Computed values

Q: What does PBEsol give for a neutral missing Ge atom in GeO4Ti (I4_1md) (48-atom cell, from the pure elements)?
A: The defect formation enthalpy ΔHf is 10.33 eV.

Q: What does HSE12s give for a Cu2La3Zn7(100) slab (C2/m) (13.2 Å film) (remark: doubtful: it includes the strain energy of another functional's geometry)?
A: The surface energy σ is 0.88 J/m^2.

Task: estimate the RS-DDH result for Hg substituting for Cd (next to 4 Te) in PbCd2STe2 (P3m1) (1 in 8).
Answer: calculated largest gap near EF 1.511 eV and calculated energy gap between occupied and unoccupied states 1.511 eV

Task: estimate the M06-SX result for Al substituting for Ga (site 2 of 6) in AsGa3P2 (P3m1) (1 in 24).
Answer: calculated largest gap near EF 1.901 eV and calculated energy gap between occupied and unoccupied states 1.901 eV